DFT results

Crystal	Symmetry	System	Theory	Remark	Maximum zone-center phonon frequency (no LO-TO splitting) [cm-1]
TaSi	Cmmm	-	MACE-MPA-0 (machine-learned potential)	without LO-TO splitting	320
Zn3SeTe2	C222	-	Stillinger-Weber (force field)	doubtful: it relaxed to a cell whose proportions differ from the given one's by over 8%; without LO-TO splitting	272
ordered Sc0.25Al0.75N	Pm-3m	ε_[110] = +2%, uniaxial	PET-MAD-S 1.6 (machine-learned potential)	without LO-TO splitting	739
HgTlTe	Pnma	-	optB88-vdW	without LO-TO splitting	91